Hf₂ZrMoPb₂ in Immm, #71 | DFT-PBEsol (remark: without LO-TO splitting) | highest-frequency Γ mode without LO–TO splitting: 226 cm⁻¹